According to optB88-vdW//rev-vdW-DF2, CHOH on EtCp-precovered Ir(111) (1.2 EtCp/nm²) (1.61 nm² cell) (remark: the same calculation in rev-vdW-DF2 missed its lab check on clean surfaces) has a formation energy (against CH4(g), H2O(g) and H2(g)) of 1.02 eV.